At the DFT-r2SCAN level, K9Rh2O9 (potassium rhodium oxide) [C2/m, monoclinic] shows a V/N of 18.3 Å3/atom.